crystal; space group; case; functional; remark; formation energy [eV]
Mo₃S₅Te; -; neutral molybdenum vacancy (V_Mo) (next to 5 S and 1 Te) in a sheet, 27-site supercell, all Δμ = 0 relative to the elemental phases; r2SCAN; doubtful: it includes the strain energy of another functional's geometry; 6.5
zinc molybdate (ZnMoO₄); C2/m, monoclinic; neutral interstitial krypton atom (Krᵢ), 24-site supercell, all Δμ = 0 relative to the elemental phases; rev-vdW-DF2; doubtful: it includes the strain energy of another functional's geometry; 2.4
Nb2WMo; P4/mmm; neutral Mo vacancy, 32-atom cell, from the pure elements; HSE06; doubtful: it includes the strain energy of another functional's geometry; 3.4
CaLaAuCu; F-43m, cubic; neutral gold vacancy (V_Au), 32-site supercell, all Δμ = 0 relative to the elemental phases; PET-OMAD-S (machine-learned potential); -; 1.9
Sn₂GeTe₄; P-1, triclinic; neutral interstitial krypton atom (Krᵢ), 35-site supercell, all Δμ = 0 relative to the elemental phases; HSE06; doubtful: it includes the strain energy of another functional's geometry; 2.5
Ru₄Zn₂GaGe; P4/mmm, tetragonal; neutral antisite ruthenium on the germanium sublattice (Ru_Ge), 32-site supercell, all Δμ = 0 relative to the elemental phases; r2SCAN; -; 1.8
Cd₆S₄SeTe; R3, rhombohedral; neutral cadmium vacancy (V_Cd) (next to 4 S), 24-site supercell, all Δμ = 0 relative to the elemental phases; r2SCAN; -; 4.3
AgAlSnTe4; I-4; neutral Ag-on-Al antisite, 35-atom cell, from the pure elements; SevenNet-0 (machine-learned potential); -; 1.5
Al₅BN₃As₃; P3m1, trigonal; neutral aluminum vacancy (V_Al) (site 5 of 5), 48-site supercell, all Δμ = 0 relative to the elemental phases; r2SCAN; -; 0.1
ordered GaP₀.₆₂₅As₀.₃₇₅; P3m1, trigonal; neutral antisite phosphorus on the gallium sublattice (P_Ga) (site 3 of 8), 48-site supercell, all Δμ = 0 relative to the elemental phases; r2SCAN+rVV10; -; 2.9
YCu4Zn2; I4/mmm; neutral Cu vacancy, 28-atom cell, from the pure elements; PET-OMAD-S (machine-learned potential); -; 0.8
Ba₂Sr₇; P-31m, trigonal; neutral antisite barium on the strontium sublattice (Ba_Sr) (next to 2 Ba and 10 Sr), 27-atom simulation cell, Sr-rich chemical potentials; PET-OMat-S (machine-learned potential); -; 0.0
Ag₅Cu₄; P-3m1, trigonal; neutral interstitial nitrogen atom (Nᵢ), 36-atom simulation cell, Cu-rich chemical potentials; HSE06; doubtful: it includes the strain energy of another functional's geometry; 1.6
Sr₂IrPdO₆; P-1, triclinic; neutral strontium vacancy (V_Sr), 30-site supercell, all Δμ = 0 relative to the elemental phases; PET-OMat-S (machine-learned potential); -; 6.7
K2HgSnSe4; I-42m; neutral Hg vacancy, 32-atom cell, from the pure elements; r2SCAN; -; 2.6
NbVCu₂Ge₄; P4mm, tetragonal; neutral interstitial hydrogen atom (Hᵢ), 32-site supercell, all Δμ = 0 relative to the elemental phases; TM; doubtful: it includes the strain energy of another functional's geometry; 0.7
Cu₃ZnAl₂; Imma, orthorhombic; neutral antisite aluminum on the zinc sublattice (Al_Zn), 24-site supercell, all Δμ = 0 relative to the elemental phases; PBEsol; -; 0.1
BaPt₂Ga₂; P4/nmm, tetragonal; neutral gallium vacancy (V_Ga) (5-fold site), 30-site supercell, all Δμ = 0 relative to the elemental phases; HSE06; doubtful: it includes the strain energy of another functional's geometry; 1.6
Ba₈AuAg₃; R-3m, rhombohedral; neutral silver vacancy (V_Ag), 24-site supercell, all Δμ = 0 relative to the elemental phases; r2SCAN; -; 0.4
ScInO₃; R3, rhombohedral; neutral indium vacancy (V_In) (site 2 of 2), 40-site supercell, all Δμ = 0 relative to the elemental phases; r2SCAN; -; 8.1
Hf₄Nb₂Al₃C₃; C2/c, monoclinic; neutral antisite carbon on the aluminum sublattice (C_Al) (site 1 of 2), 24-site supercell, all Δμ = 0 relative to the elemental phases; r2SCAN; -; 3.3
ordered Ga₀.₂₅Al₀.₇₅Sb; Pmm2, orthorhombic; neutral antisite antimony on the aluminum sublattice (Sb_Al) (site 2 of 2), 32-site supercell, all Δμ = 0 relative to the elemental phases; PBEsol; -; 1.7
K₂CuBr₃; Pnma, orthorhombic; neutral potassium vacancy (V_K) (7-fold site), 48-site supercell, all Δμ = 0 relative to the elemental phases; SevenNet-0 (machine-learned potential); -; 2.6
Cd₆SSe₅; Cmmm, orthorhombic; neutral cadmium vacancy (V_Cd) (site 2 of 4), 24-site supercell, all Δμ = 0 relative to the elemental phases; HSE06; doubtful: it includes the strain energy of another functional's geometry; 3.2